Simulation summary

| Compound | Case | Method | Remark | q_Bader(attacked Ge) [e] | Bader charge of the leaving oxygen [e] | Bader charge on the O atom of the molecule [e] | Transferred-H Bader charge [e] |
|---|---|---|---|---|---|---|---|
| amorphous GeO2 | reaction Ge-O + H2O → Ge-OH + H-O of one molecule with one Ge-O bond, at one 1.76 Å bond picked as typical, with the attacked Ge bonded to 4 O, and the leaving O to 2 Ge at an angle of 126° to the bond, at the transition state | r2SCAN+rVV10 | a learned potential made the glass; the highest of 2 saddles | 2.49 | -1.26 | -1.26 | 0.63 |